Relaxed structures from a DFT study of interstitial Si near the interface of SiO2 on Si3N4

They can include metastable forms and reference structures, such as a clean host or a free molecule. Learned potentials proposed many of the starting structures, and made any amorphous part.

A periodic cell (H11N81O75Si98), relaxed in r2SCAN:
265
Lattice="11.3 0 0 0 11.3 0 0.0291 0.0511 25.4063" pbc="T T T"
O 6.305 10.144 0.123
Si 6.871 8.623 0.231
N 1.792 6.468 0.315
Si 3.214 9.729 0.288
O 10.496 10.592 0.318
O 8.995 5.905 0.358
N 10.719 7.866 0.411
Si 9.628 2.255 0.676
O 4.992 5.927 0.777
N 4.184 8.365 0.803
N 1.669 9.268 0.847
O 11.08 2.953 0.92
Si 1.147 2.018 1.038
Si 6.125 4.805 1.066
N 3.776 11.149 1.062
N 8.297 3.099 1.272
Si 3.477 3.828 1.298
Si 5.508 10.915 1.262
Si 10.011 6.618 1.396
N 6.263 1.044 1.597
O 2.556 2.536 1.644
N 5.086 3.517 1.704
N 9.261 0.874 1.831
N 6.63 7.968 1.82
Si 1.528 6.13 1.937
Si 10.617 11.128 1.878
N 11.206 5.506 1.98
Si 7.769 1.599 2.061
N 0.666 0.891 2.207
N 2.717 4.96 2.312
N 7.11 5.284 2.418
Si 5.031 8.417 2.363
Si 1.301 9.188 2.546
Si 5.514 2.162 2.704
Si 8.038 3.894 2.786
N 10.981 9.77 2.848
N 5.202 10.059 2.782
Si 7.401 6.925 2.941
N 9.156 7.104 2.892
H 10.268 9.052 2.935
Si 3.751 11.023 2.855
N 1.48 7.54 3.049
N 7.07 2.551 3.396
Si 10.982 4.612 3.432
H 3.631 6.886 3.467
N 2.376 10.187 3.472
N 4.297 1.269 3.607
N 0.884 3.426 3.725
N 9.495 3.839 3.716
N 4.415 7.484 3.683
Si 0.705 1.697 3.821
Si 2.389 4.244 3.83
H 9.694 1.746 4.087
N 10.485 1.268 4.486
Si 9.667 6.712 4.532
N 11.172 5.988 4.624
N 6.841 7.357 4.577
N 2.435 5.674 4.708
Si 1.348 6.916 4.7
N 1.954 1.13 4.888
N 3.432 3.519 4.98
Si 3.514 1.855 5.082
N 8.465 5.538 5.128
Si 1.905 10.698 5.07
H 7.392 2.475 5.181
Si 5.259 7.193 5.152
Si 9.046 3.994 5.44
N 0.372 10.371 5.708
Si 10.347 0.284 5.82
N 9.273 7.774 5.842
N 8.043 2.71 5.941
Si 3.311 4.983 5.945
Si 7.797 6.825 5.928
N 4.874 5.651 6.029
H 5.639 10.74 6.02
N 1.846 7.698 6.191
N 3.11 10.116 6.166
H 10.919 4.91 6.334
N 8.958 10.688 6.294
N 5.088 8.275 6.537
N 4.184 1.489 6.645
N 10.224 4.229 6.62
Si 3.37 8.502 6.758
Si 4.425 11.066 6.769
Si 9.309 9.074 6.893
N 2.257 5.165 7.335
N 10.84 0.807 7.35
N 7.007 6.534 7.404
Si 0.427 10.591 7.428
Si 7.46 2.466 7.529
Si 5.789 5.247 7.451
N 6.045 3.502 7.676
Si 1.811 6.782 7.715
N 7.705 9.151 7.735
Si 7.996 10.883 7.75
N 6.788 0.841 7.896
Si 6.339 8.126 7.86
N 10.761 9.254 7.959
Si 4.646 2.483 8.051
Si 10.286 3.731 8.217
N 1.703 0.116 8.303
N 0.633 3.111 8.27
N 3.184 7.649 8.279
N 4.398 10.624 8.446
Si 0.611 1.444 8.475
N 8.935 2.673 8.458
Si 1.961 4.078 8.608
N 3.294 3.143 8.848
N 4.905 5.537 8.871
N 0.529 6.875 8.9
Si 5.65 0.283 9.181
N 8.876 11.158 9.197
Si 0.208 8.52 9.293
Si 2.826 10.572 9.323
Si 4.308 7.024 9.44
N 5.643 8.128 9.482
Si 9.392 1.459 9.579
N 10.236 4.762 9.596
H 5.272 4.981 9.637
N 4.952 1.72 9.676
N 1.727 9.289 9.781
N 11.063 1.302 9.989
H 9.371 4.748 10.116
N 1.736 4.834 10.158
Si 0.238 5.689 10.196
N 6.457 10.628 10.303
Si 3.583 2.524 10.437
Si 8.029 11.19 10.679
N 10.911 8.726 10.918
Si 5.884 9.115 10.881
N 8.396 1.607 10.956
N 3.841 6.573 11.034
H 8.8 7.097 11.049
N 2.241 1.644 11.132
Si 2.957 5.107 11.338
Si 0.607 1.161 11.425
Si 1.219 9.179 11.411
Si 3.099 0.105 11.481
N 3.893 3.697 11.66
N 11.168 6.258 11.813
Si 9.98 7.561 11.79
N 4.486 9.153 11.937
O 7.06 8.77 11.982
N 1.337 10.803 12.133
N 8.702 10.797 12.234
Si 3.771 7.66 12.364
Si 9.02 1.216 12.479
N 2.025 8.039 12.465
N 10.708 1.664 12.618
O 2.226 5.421 12.764
Si 1.137 6.603 12.938
O 5.744 4.807 13.013
Si 7.434 9.998 13.038
N 6.112 11.142 13.044
Si 4.605 3.651 13.266
Si 4.518 10.426 13.262
N 9.664 8.145 13.358
O 5.402 2.305 13.615
H 10.344 8.847 13.64
O 8.042 1.723 13.682
N 4.623 7.063 13.802
Si 1.525 10.684 13.918
Si 6.512 1.211 13.973
Si 6.027 6.051 13.996
O 7.453 6.861 13.99
O 1.219 3.059 14.127
O 3.093 10.844 14.119
Si 0.047 1.961 14.156
O 0.802 6.781 14.527
O 0.684 0.543 14.605
O 3.597 3.808 14.591
Si 8.465 8.021 14.569
O 0.883 9.364 14.577
N 7.689 9.55 14.683
N 5.008 9.59 14.818
Si 4.489 8.053 15.225
O 10.262 2.365 15.256
Si 2.244 3.304 15.376
O 6.18 5.26 15.411
Si 1.352 8.042 15.408
O 6.424 0.61 15.493
O 2.936 7.979 15.646
Si 6.352 10.258 15.621
O 9.177 7.817 16.005
O 2.397 1.858 16.166
O 1.475 4.345 16.421
O 5.451 7.462 16.423
Si 10.244 2.032 16.838
Si 6.249 6.084 16.793
O 10.408 5.738 16.851
O 0.775 8.176 16.904
O 0.078 0.96 17.227
O 8.749 1.57 17.159
O 6.228 10.004 17.235
Si 1.687 0.884 17.315
Si 9.279 6.821 17.271
Si 0.188 4.669 17.415
O 7.748 6.263 17.396
O 1.946 10.55 17.403
O 10.611 3.345 17.677
O 5.434 5.189 17.824
Si 1.213 9.235 18.074
O 4.694 2.801 18.343
Si 7.972 1.819 18.544
O 7.286 3.291 18.571
Si 5.855 10.791 18.604
O 4.383 0.159 18.72
O 6.821 0.751 18.737
O 2.271 1.564 18.668
Si 5.799 3.925 18.744
O 9.703 7.506 18.693
O 11.108 9.718 18.73
O 0.627 5.173 18.874
Si 3.833 1.644 19.087
O 2.107 8.399 19.169
Si 10 8.861 19.551
O 9.057 1.514 19.697
O 8.578 9.591 19.771
O 6.046 9.854 19.921
O 5.733 4.578 20.216
O 3.843 6.557 20.202
Si 0.742 4.995 20.479
Si 2.515 7.475 20.463
O 3.908 2.111 20.633
O 1.828 3.812 20.686
Si 7.379 9.851 20.848
O 1.326 6.452 20.938
Si 4.83 5.599 21.089
O 10.63 8.765 21.055
Si 8.97 1.005 21.231
O 10.653 4.561 21.262
Si 3.116 3.237 21.479
O 7.675 11.332 21.492
O 10.249 0.087 21.6
O 2.89 8.474 21.695
O 8.945 2.427 22.017
O 3.96 4.54 21.966
O 5.789 6.525 21.979
O 7.269 8.711 21.997
Si 10.85 9.984 22.132
Si 10.037 3.564 22.433
O 1.129 10.288 22.369
O 2.641 2.44 22.779
Si 6.809 7.404 22.864
Si 2.193 9.212 22.942
O 11.271 2.677 22.964
O 8.096 6.494 23.266
O 10.13 9.481 23.487
Si 1.392 2.924 23.652
O 9.339 4.337 23.681
O 1.442 4.607 23.722
O 1.273 8.146 23.76
O 3.673 6.546 23.981
O 3.232 9.819 24.043
Si 8.331 5.367 24.422
N 6.109 7.786 24.382
Si 2.536 5.498 24.547
H 9.534 1.807 24.715
O 1.484 1.868 24.882
O 6.917 4.77 25.001
Si 4.697 7.168 25.116
Si 9.959 9.272 25.074
O 3.356 4.234 25.155
O 8.442 8.882 25.339
Si 1.072 7.987 25.352

A periodic cell (H11N81O75Si98, charge +1, net moment 1 μB), relaxed in r2SCAN:
265
Lattice="11.3 0 0 0 11.3 0 0.0291 0.0511 25.4063" pbc="T T T"
O 6.31 10.146 0.124
Si 6.876 8.626 0.229
N 1.801 6.471 0.314
Si 3.217 9.736 0.292
O 10.506 10.592 0.325
O 9.005 5.901 0.358
N 10.726 7.869 0.412
Si 9.64 2.253 0.679
O 4.996 5.93 0.778
N 4.19 8.369 0.8
O 11.089 2.952 0.932
N 1.677 9.27 0.857
Si 1.157 2.017 1.044
Si 6.131 4.808 1.063
N 3.781 11.152 1.072
N 8.303 3.095 1.268
Si 3.487 3.828 1.298
Si 5.515 10.915 1.265
Si 10.021 6.617 1.391
N 6.27 1.042 1.603
O 2.566 2.536 1.651
N 5.095 3.518 1.706
N 9.274 0.875 1.842
N 6.637 7.968 1.819
Si 1.539 6.13 1.935
Si 10.628 11.125 1.882
N 11.218 5.506 1.978
Si 7.778 1.596 2.061
N 0.679 0.889 2.215
N 2.729 4.962 2.315
N 7.119 5.284 2.415
Si 5.038 8.416 2.358
Si 1.31 9.187 2.553
Si 5.523 2.163 2.707
Si 8.047 3.893 2.778
N 5.21 10.056 2.787
Si 7.411 6.925 2.932
N 9.167 7.103 2.89
H 10.278 9.05 2.934
N 10.992 9.771 2.861
Si 3.762 11.02 2.862
N 1.491 7.539 3.052
N 7.081 2.552 3.397
Si 10.994 4.607 3.424
H 3.647 6.873 3.458
N 2.389 10.181 3.488
N 4.309 1.266 3.618
N 0.898 3.425 3.73
N 9.507 3.835 3.708
N 4.421 7.481 3.681
Si 0.718 1.697 3.822
Si 2.402 4.241 3.83
H 9.702 1.707 4.055
N 10.499 1.276 4.494
Si 9.68 6.709 4.524
N 11.184 5.984 4.625
N 6.853 7.354 4.575
N 2.445 5.669 4.715
Si 1.359 6.911 4.695
N 1.962 1.129 4.903
N 3.444 3.514 4.988
Si 3.525 1.851 5.086
N 8.48 5.533 5.125
Si 5.271 7.189 5.141
Si 1.915 10.698 5.077
H 7.402 2.473 5.165
Si 9.058 3.986 5.427
N 0.384 10.369 5.723
Si 10.36 0.284 5.816
N 9.283 7.77 5.84
N 8.043 2.71 5.936
Si 3.326 4.979 5.943
Si 7.81 6.816 5.918
N 4.886 5.65 6.029
H 5.646 10.722 6.094
N 1.861 7.694 6.192
N 3.11 10.12 6.198
H 10.938 4.894 6.308
N 8.971 10.692 6.296
N 5.098 8.269 6.535
N 10.238 4.222 6.608
N 4.183 1.484 6.667
Si 3.381 8.497 6.751
Si 4.418 11.066 6.808
Si 9.318 9.073 6.883
N 2.286 5.17 7.347
N 10.853 0.813 7.351
Si 5.797 5.247 7.448
N 7.023 6.527 7.399
Si 0.431 10.594 7.439
Si 7.459 2.475 7.518
N 6.044 3.501 7.685
Si 1.83 6.785 7.713
N 7.721 9.154 7.739
Si 8.01 10.886 7.748
Si 6.36 8.119 7.836
N 6.798 0.846 7.912
N 10.768 9.254 7.966
Si 4.653 2.478 8.061
Si 10.294 3.746 8.207
N 1.696 0.118 8.349
N 0.646 3.126 8.268
N 3.194 7.667 8.288
Si 0.61 1.461 8.47
N 8.928 2.703 8.455
N 4.393 10.633 8.504
Si 1.977 4.085 8.61
N 3.298 3.132 8.86
N 4.913 5.535 8.874
N 0.551 6.871 8.906
Si 5.677 0.29 9.203
N 8.904 11.178 9.188
Si 0.206 8.507 9.289
Si 2.824 10.552 9.334
Si 4.325 7.028 9.429
N 5.675 8.117 9.464
Si 9.373 1.494 9.569
N 10.255 4.762 9.6
H 5.302 4.993 9.639
N 4.955 1.712 9.71
N 1.724 9.286 9.818
N 11.043 1.362 9.984
H 9.376 4.778 10.099
N 1.757 4.831 10.172
Si 0.258 5.684 10.2
N 6.511 10.625 10.301
Si 3.59 2.525 10.439
Si 8.087 11.183 10.681
Si 5.98 9.092 10.836
N 10.885 8.693 10.912
N 8.393 1.607 10.965
N 3.852 6.593 11.034
H 8.808 7.013 11.037
N 2.205 1.657 11.146
Si 2.981 5.112 11.346
Si 0.541 1.26 11.428
Si 1.167 9.163 11.428
Si 2.824 0.102 11.503
N 3.891 3.68 11.674
N 11.191 6.25 11.825
Si 9.964 7.517 11.785
O 7.164 8.757 11.937
N 4.576 9.168 11.902
N 1.238 10.79 12.167
N 8.842 10.8 12.219
Si 3.777 7.695 12.344
Si 9.055 1.237 12.474
N 2.029 8.067 12.492
N 10.708 1.755 12.634
O 3.738 0.199 12.846
O 2.269 5.439 12.781
Si 1.155 6.595 12.949
O 5.695 4.831 13.031
Si 7.624 9.938 13.027
N 6.322 11.098 13.022
Si 4.828 10.328 13.201
Si 4.622 3.616 13.274
N 9.588 8.143 13.332
O 5.505 2.303 13.551
O 8.122 1.721 13.712
H 10.316 8.775 13.66
N 4.621 7.137 13.797
Si 6.595 1.208 13.956
Si 5.979 6.062 14.019
O 7.435 6.806 14.008
Si 1.419 10.587 13.995
O 1.265 3.038 14.13
Si 0.056 1.989 14.184
O 0.773 6.742 14.529
O 0.632 0.531 14.603
O 3.635 3.73 14.615
Si 8.444 7.954 14.593
O 0.642 9.305 14.622
N 7.629 9.472 14.696
N 4.86 9.719 14.82
Si 4.41 8.107 15.212
O 10.304 2.422 15.299
Si 2.266 3.264 15.404
O 6.066 5.301 15.446
Si 1.254 8.012 15.432
O 6.443 0.614 15.469
O 2.854 8.054 15.584
Si 6.328 10.277 15.617
O 9.233 7.765 15.984
O 2.391 1.799 16.168
O 1.485 4.311 16.437
O 5.384 7.535 16.404
Si 6.18 6.145 16.813
Si 10.256 2.033 16.873
O 10.372 5.673 16.885
O 0.763 8.111 16.954
O 8.742 1.61 17.147
O 0.059 0.916 17.224
O 6.166 10.013 17.212
Si 1.667 0.848 17.338
Si 9.268 6.794 17.283
Si 0.202 4.646 17.45
O 7.698 6.325 17.361
O 1.929 10.513 17.408
O 10.668 3.304 17.753
O 5.392 5.258 17.867
Si 1.202 9.202 18.105
O 4.645 2.841 18.326
Si 7.945 1.848 18.528
O 7.242 3.313 18.532
Si 5.828 10.81 18.597
O 4.362 0.185 18.701
O 6.804 0.761 18.683
O 2.241 1.556 18.676
Si 5.76 3.953 18.742
O 9.682 7.487 18.697
O 11.092 9.693 18.735
O 0.652 5.199 18.885
Si 3.808 1.667 19.083
O 2.11 8.388 19.192
Si 9.976 8.845 19.56
O 9.02 1.537 19.686
O 8.554 9.58 19.753
O 6.029 9.869 19.904
O 5.72 4.566 20.228
O 3.842 6.551 20.227
Si 0.749 4.999 20.495
Si 2.52 7.471 20.494
O 3.908 2.119 20.627
O 1.838 3.817 20.689
Si 7.363 9.854 20.838
O 1.326 6.455 20.968
Si 4.83 5.592 21.112
O 10.603 8.756 21.061
Si 8.957 1.011 21.219
O 10.656 4.556 21.259
Si 3.118 3.236 21.491
O 7.659 11.338 21.471
O 10.234 0.081 21.57
O 2.898 8.483 21.709
O 8.947 2.425 22.013
O 3.962 4.533 21.991
O 5.801 6.515 21.987
O 7.254 8.714 21.985
Si 10.838 9.987 22.127
Si 10.039 3.561 22.433
O 1.118 10.288 22.352
O 2.637 2.427 22.779
Si 6.815 7.407 22.866
Si 2.189 9.228 22.947
O 11.271 2.673 22.967
O 8.108 6.506 23.268
O 10.125 9.498 23.488
Si 1.393 2.918 23.655
O 9.339 4.338 23.677
O 1.447 4.602 23.724
O 1.273 8.161 23.765
O 3.678 6.547 23.979
O 3.223 9.841 24.048
Si 8.338 5.372 24.419
N 6.113 7.79 24.381
Si 2.541 5.496 24.545
H 9.553 1.8 24.72
O 1.488 1.865 24.888
O 6.923 4.776 24.999
Si 4.701 7.169 25.114
Si 9.964 9.276 25.076
O 3.362 4.234 25.156
O 8.449 8.883 25.344
Si 1.079 7.992 25.356

A periodic cell (H11N81O75Si98, charge +1, net moment 1 μB), relaxed in r2SCAN:
265
Lattice="11.3 0 0 0 11.3 0 0.0291 0.0511 25.4063" pbc="T T T"
O 6.294 10.137 0.123
Si 6.863 8.618 0.231
N 1.782 6.46 0.312
Si 3.205 9.721 0.286
O 10.488 10.587 0.313
O 8.981 5.896 0.363
N 10.71 7.859 0.409
Si 9.616 2.248 0.67
O 4.98 5.92 0.779
N 4.173 8.357 0.803
N 1.659 9.262 0.842
O 11.068 2.946 0.919
Si 1.136 2.013 1.038
Si 6.112 4.797 1.065
N 3.763 11.143 1.06
N 8.285 3.091 1.271
Si 3.466 3.822 1.298
Si 5.496 10.909 1.26
Si 10 6.612 1.393
N 6.25 1.037 1.598
O 2.541 2.534 1.652
N 5.074 3.51 1.707
N 9.25 0.867 1.827
N 6.618 7.964 1.821
Si 1.516 6.124 1.932
Si 10.604 11.121 1.871
N 11.195 5.501 1.98
Si 7.758 1.59 2.057
N 0.654 0.885 2.206
N 2.708 4.958 2.312
N 7.095 5.277 2.419
Si 5.018 8.413 2.359
Si 1.286 9.182 2.538
Si 5.502 2.155 2.703
Si 8.023 3.887 2.781
N 10.967 9.765 2.844
N 5.188 10.054 2.783
Si 3.736 11.015 2.85
Si 7.386 6.918 2.934
N 9.142 7.097 2.891
H 10.254 9.046 2.924
N 1.464 7.536 3.046
N 7.059 2.542 3.397
Si 10.967 4.607 3.428
H 3.616 6.881 3.458
N 2.36 10.181 3.47
N 4.281 1.263 3.606
N 0.869 3.423 3.727
N 9.48 3.836 3.715
N 4.394 7.482 3.681
Si 0.688 1.695 3.811
Si 2.373 4.241 3.825
H 9.679 1.752 4.054
N 10.462 1.276 4.47
Si 9.647 6.704 4.527
N 11.152 5.983 4.627
N 6.823 7.352 4.575
N 2.414 5.67 4.709
Si 1.327 6.911 4.69
N 1.932 1.128 4.889
N 3.416 3.515 4.98
Si 3.494 1.852 5.069
N 8.445 5.53 5.131
Si 5.241 7.19 5.142
Si 1.881 10.697 5.058
H 7.387 2.46 5.168
Si 9.03 3.987 5.434
N 0.339 10.373 5.69
Si 10.309 0.287 5.791
N 9.249 7.766 5.84
N 8.03 2.699 5.938
Si 3.294 4.979 5.938
Si 7.776 6.817 5.923
N 4.853 5.654 6.031
H 5.63 10.733 6.006
N 1.825 7.695 6.188
N 3.085 10.112 6.167
H 10.898 4.909 6.327
N 8.927 10.685 6.28
N 5.068 8.275 6.534
N 4.166 1.483 6.637
N 10.202 4.231 6.623
Si 3.349 8.493 6.742
Si 4.413 11.062 6.745
Si 9.274 9.07 6.876
N 10.791 0.813 7.331
N 2.243 5.164 7.336
Si 5.769 5.25 7.445
N 6.987 6.537 7.407
Si 0.375 10.593 7.399
Si 7.437 2.471 7.519
N 6.023 3.504 7.668
Si 1.795 6.779 7.706
N 7.68 9.157 7.737
Si 7.975 10.885 7.737
Si 6.316 8.129 7.849
N 6.768 0.841 7.893
N 10.724 9.257 7.949
Si 4.625 2.484 8.031
Si 10.259 3.744 8.218
N 1.662 0.122 8.252
N 0.608 3.12 8.275
N 3.168 7.647 8.275
Si 0.573 1.452 8.437
N 4.381 10.627 8.435
N 8.904 2.69 8.467
Si 1.943 4.081 8.605
N 3.274 3.14 8.841
N 4.894 5.537 8.875
N 0.512 6.872 8.898
Si 5.635 0.289 9.173
Si 2.786 10.551 9.213
N 8.85 11.167 9.193
Si 0.177 8.515 9.267
Si 4.293 7.022 9.431
N 5.613 8.145 9.485
Si 9.363 1.47 9.572
N 10.222 4.762 9.61
H 5.283 4.995 9.64
N 4.936 1.724 9.666
N 1.707 9.289 9.749
N 11.039 1.302 9.967
H 9.351 4.764 10.122
N 1.728 4.839 10.164
Si 0.225 5.691 10.199
N 6.436 10.644 10.317
Si 3.583 2.534 10.423
Si 8.018 11.192 10.677
N 10.898 8.723 10.904
Si 5.877 9.127 10.871
N 8.389 1.603 10.971
N 3.851 6.574 11.039
N 2.21 1.66 11.121
H 8.787 7.096 11.058
Si 2.979 0.109 11.333
Si 2.949 5.109 11.341
Si 0.562 1.179 11.403
Si 1.208 9.157 11.378
N 3.877 3.69 11.662
N 11.156 6.262 11.824
Si 9.971 7.563 11.788
O 7.041 8.756 11.977
N 4.474 9.187 11.983
N 1.341 10.787 12.086
N 8.696 10.787 12.234
Si 3.767 7.647 12.37
N 2.025 8.031 12.429
Si 9.008 1.206 12.491
N 10.703 1.645 12.626
O 2.228 5.436 12.774
Si 1.13 6.614 12.937
O 5.752 4.78 12.994
Si 7.457 9.963 13.039
N 6.104 11.088 13.077
Si 4.609 3.629 13.257
N 9.649 8.187 13.35
Si 4.665 10.243 13.399
O 5.395 2.266 13.588
H 10.268 8.958 13.579
O 8.021 1.679 13.703
O 3.277 11.088 13.739
N 4.668 7.059 13.798
Si 1.688 10.734 13.841
Si 6.493 1.181 14
Si 6.067 6.012 13.98
O 7.495 6.82 13.96
O 1.216 3.072 14.148
Si 0.081 1.94 14.153
O 0.812 0.544 14.546
O 0.807 6.847 14.519
O 3.614 3.791 14.584
Si 8.469 7.992 14.579
O 1.302 9.406 14.617
N 7.633 9.499 14.692
N 4.921 9.545 14.954
O 10.262 2.261 15.237
Si 4.519 7.935 15.292
Si 2.267 3.296 15.388
O 6.232 5.21 15.386
O 6.387 0.566 15.512
Si 1.458 8.017 15.452
Si 6.344 10.22 15.69
O 3.005 7.729 15.785
O 9.181 7.803 16.008
O 2.426 1.843 16.166
O 1.523 4.34 16.434
O 5.584 7.413 16.413
Si 10.253 2.002 16.834
O 10.492 5.762 16.831
Si 6.338 6.005 16.786
O 0.781 8.234 16.886
O 0.106 0.949 17.22
O 8.761 1.545 17.168
Si 1.713 0.887 17.336
Si 9.336 6.803 17.274
O 6.23 9.971 17.288
Si 0.225 4.658 17.416
O 7.834 6.17 17.382
O 1.982 10.559 17.432
O 10.616 3.346 17.617
O 5.486 5.144 17.804
Si 1.223 9.253 18.095
O 4.721 2.78 18.357
Si 7.994 1.796 18.565
O 7.313 3.267 18.599
O 6.837 0.731 18.747
O 2.289 1.582 18.678
O 9.733 7.506 18.687
O 11.112 9.73 18.737
Si 5.859 10.78 18.657
O 4.389 0.15 18.752
Si 5.825 3.9 18.765
O 0.634 5.134 18.887
Si 3.849 1.641 19.114
O 2.107 8.389 19.168
Si 10.011 8.86 19.561
O 9.087 1.485 19.703
O 8.579 9.57 19.779
O 6.05 9.844 19.966
O 5.742 4.581 20.218
O 3.843 6.544 20.195
Si 0.748 4.979 20.497
Si 2.518 7.464 20.466
O 3.925 2.111 20.654
O 1.839 3.802 20.705
O 1.326 6.444 20.936
Si 7.397 9.838 20.876
Si 4.834 5.599 21.092
O 10.647 8.759 21.057
Si 8.989 0.996 21.246
O 10.655 4.554 21.271
Si 3.128 3.234 21.501
O 7.693 11.324 21.504
O 10.266 0.08 21.611
O 2.895 8.464 21.693
O 8.948 2.423 22.014
O 3.972 4.54 21.976
O 5.789 6.536 21.972
O 7.293 8.703 22.023
Si 10.863 9.976 22.142
Si 10.039 3.556 22.443
O 1.14 10.281 22.372
O 2.651 2.434 22.796
Si 6.812 7.393 22.873
Si 2.2 9.201 22.943
O 11.274 2.664 22.964
O 8.091 6.473 23.268
O 10.132 9.468 23.486
Si 1.392 2.915 23.656
O 9.339 4.322 23.693
O 1.437 4.599 23.717
O 1.272 8.136 23.755
O 3.667 6.539 23.98
O 3.236 9.808 24.043
Si 8.324 5.351 24.427
N 6.104 7.775 24.386
Si 2.528 5.491 24.544
H 9.522 1.799 24.711
O 1.479 1.858 24.886
O 6.905 4.758 25.002
Si 4.689 7.16 25.116
Si 9.951 9.265 25.073
O 3.344 4.227 25.156
Si 1.063 7.979 25.346
O 8.434 8.877 25.34
